{"compound": "initially bare 4H-SiC(11-20) after adsorption of 18.6 F per nm²", "system": "reaction 1/2 F2(g) → F(surface), lateral cell area of 1.07 nm²", "method": "RPBE//r2SCAN+rVV10", "remark": "r2SCAN+rVV10 missed its lab check on metals; a rebuilt layer, which a real surface needn't reach", "mean reaction energy (from zero up to this coverage) [eV]": -3.73, "mean reaction energy (from 14.9 per nm² up to this coverage) [eV]": -3.11}
{"compound": "(10-10)-oriented β-phase Si3N4, starting from a bare surface, with 1.5 adsorbed H per square nanometer", "system": "reaction 1/2 H2(g) → H(surface), lateral cell area of 1.32 nm²", "method": "rev-vdW-DF2//r2SCAN+rVV10", "remark": "not checked against measurements", "mean reaction energy (from zero up to this coverage) [eV]": -1.52}
{"compound": "germanium (110), monolayer hydrogen-terminated (one H per top Ge atom), after 4.4 H per nm² are replaced by bromine", "system": "reaction H(surface) + 1/2 Br2(g) → Br(surface) + 1/2 H2(g), lateral cell area of 1.36 nm²", "method": "HSE06//r2SCAN+rVV10", "remark": "r2SCAN+rVV10 missed its lab check on metals", "mean reaction energy (from zero up to this coverage) [eV]": -1.14}